Simulation summary

1. SrMnS2 in P21/c: r²SCAN Neel temperature 270 K, MFA critical temperature Tc 588 K, Weiss temperature -607 K, total magnon bandwidth W_mag 68 meV, maximum magnon velocity 26 km/s, min. magnon speed 4.0 km/s